monoclinic HfO2 (P21/c), Nb_Hf–O_i center, charge -1, atom: Nb with 8 O at 1.94 to 2.44 Å, part of the defect | PBEsol ΔSCF on r2SCAN geometries (remark: such values missed their lab check, which had only other elements) | Nb 3d core-level shift with respect to Nb_Hf in the +1 charge state: -0.76 eV